Compound  Case  Method  Remark  Result
gas-phase oxidative addition Rh(EtCp) + SiH2Cl2 → RhH(SiHCl2)(EtCp)  -  ωB97X-D3(BJ)  a species has a lower, rearranged form; an atom bridges the metal and another atom in the product  product Si-H distance for the bond that was broken 2.22 angstrom; Si-H Mayer BO (cleaved bond, product) 0.19; Rh-Si distance in the product (new bond) 2.19 angstrom; Mayer bond order of the new Rh-Si bond in the product 0.96; Rh-H distance in the product (new bond) 1.57 angstrom; Mayer bond order of the new Rh-H bond in the product 0.74
second transition state in the aqueous cleavage of the Si-H bond of SiH(CH3)2-H (a cluster model of hydrogen-rich SiC or SiCO) by OH⁻  3 further explicit waters, etchant at 1 mol/L, associative path; at this point: Si-H breaks  B3LYP-D4/C-PCM  -  Si–H(leaving group) distance 2.250 angstrom; imaginary frequency magnitude 206 cm⁻¹
the third transition state in the aqueous cleavage of the Si-H bond of SiH(CH3)2-H (a cluster model of hydrogen-rich SiC or SiCO) by OH⁻  3 further explicit waters, etchant at 1 mol/L, associative path; at this point: H transfer  B3LYP-D4/C-PCM  -  Si–H(leaving group) distance 3.403 angstrom; imaginary frequency magnitude 870 cm⁻¹
oxidative addition [Ir(Me-amd)(CO)] + SiH₂Cl₂ → [IrH(Me-amd)(SiHCl₂)(CO)] in the gas phase  Me-amd: N,N'-dimethylacetamidinate  ωB97X-D3(BJ)  -  product Si-H distance for the bond that was broken 2.36 angstrom; Si-H Mayer BO (cleaved bond, product) 0.13; Ir-Si distance in the product (new bond) 2.23 angstrom; Mayer bond order of the new Ir-Si bond in the product 1.14; Ir-H distance in the product (new bond) 1.60 angstrom; Mayer bond order of the new Ir-H bond in the product 0.83
transition state of the gas-phase oxidative addition Ir(hfac)(CO)2 + SiH2Cl2 → IrH(SiHCl2)(hfac)(CO)2  singlet path; hfac: hexafluoroacetylacetonate  ωB97X-D3(BJ)  -  distance between the Si and H atoms of the bond being broken 1.57 angstrom; Mayer bond order of the scissile silicon–hydrogen bond 0.73; length of the forming Ir–Si bond 2.58 angstrom; forming-bond Ir-Si Mayer BO 0.44; length of the forming Ir–H bond 1.91 angstrom; forming-bond Ir-H Mayer BO 0.21
the gas-phase reaction MoOF4 + SiH(NH2)3 → MoH(OSi(NH2)3)F4  second reactant: a molecular model of a hydride on nitride; surface modeled: silicon nitride  ωB97X-D3(BJ)  the new group bends back onto the metal, which a surface may not allow  product Si-H distance for the bond that was broken 4.19 angstrom; Si-H Mayer BO (cleaved bond, product) 0.00; Mo-H distance in the product (new bond) 1.64 angstrom; Mayer bond order of the new Mo-H bond in the product 0.92; Si-O distance in the product (new bond) 1.66 angstrom; Mayer bond order of the new Si-O bond in the product 1.07
first transition state in the aqueous oxidation of the Si-H bond of Si(OSiH3)2(SiH3)-H (a cluster model of silicon's native oxide) by peracetic acid with HF  3 further explicit waters, etchant at 1 mol/L, its parts already together, multistep oxidation; at this point: Si-O forms and H transfer  B3LYP-D4/C-PCM  -  Si–H(leaving group) distance 1.483 angstrom; imaginary frequency magnitude 366 cm⁻¹; length of the forming Si–O bond 2.150 angstrom; angle of the bond being formed to the leaving-group bond 74 °
gas-phase oxidative addition NbHCp2 + SiH2Cl2 → NbH2(SiHCl2)Cp2  -  ωB97X-D3(BJ)  -  product Si-H distance for the bond that was broken 3.59 angstrom; Si-H Mayer BO (cleaved bond, product) 0.00; Nb-Si distance in the product (new bond) 2.50 angstrom; Mayer bond order of the new Nb-Si bond in the product 0.91; Nb-H distance in the product (new bond) 1.73 angstrom; Mayer bond order of the new Nb-H bond in the product 0.87
RhCl₃ + SiH(CH₃)₃ → RhHCl₂ + SiCl(CH₃)₃ (gas-phase ligand exchange)  -  ωB97X-D3(BJ)  -  reacting Si-H bond distance in reactant 2 1.49 angstrom; second-reactant Mayer bond order for the Si–H bond that undergoes reaction 0.94; Hirshfeld (stockholder) charge of silicon in the second reactant 0.36 e
intermediate in the aqueous cleavage of the Si-H bond of SiH2(CH3)-H (a cluster model of hydrogen-rich SiC or SiCO) by F⁻  3 further explicit waters, etchant at 1 mol/L, associative path; at this point: adduct  B3LYP-D4/C-PCM  -  Si–H(leaving group) distance 1.576 angstrom; new-bond length d(Si–F) 1.946 angstrom; angle θ between the newly formed bond and the bond to the leaving group (LG) 175 °
intermediate in the aqueous oxidation of the Si-H bond of SiH2(CH3)-H (a cluster model of hydrogen-rich SiC or SiCO) by HO2⁻  3 further explicit waters, etchant at 1 mol/L, multistep oxidation; at this point: adduct  B3LYP-D4/C-PCM  -  Si–H(leaving group) distance 1.544 angstrom; new-bond length d(Si–O) 2.114 angstrom; angle θ between the newly formed bond and the bond to the leaving group (LG) 176 °
the gas-phase oxidative addition Rh(acac) + SiHCl3 → RhH(SiCl3)(acac)  acac: acetylacetonate  ωB97X-D3(BJ)  the bond is only partly broken in the product  product Si-H distance for the bond that was broken 1.81 angstrom; Si-H Mayer BO (cleaved bond, product) 0.39; Rh-Si distance in the product (new bond) 2.15 angstrom; Mayer bond order of the new Rh-Si bond in the product 1.05; Rh-H distance in the product (new bond) 1.60 angstrom; Mayer bond order of the new Rh-H bond in the product 0.58